DFT results

[TASK] oxygen vacancy near the SiO2/Si(111) interface, layer: amorphous SiO2, distance from interface 2: 2.5 Å, bonded atoms: 2 Si (remark: one site in one model; shallow levels aren't counted): stable charge across the gap of Si = 0.00 e